At the GGA-PBEsol level, BaSr2La4O9 (space group R3) shows a mixing enthalpy with respect to R3 Ba3La4O9 and R3 Sr3La4O9 of -1.424 meV atom⁻¹.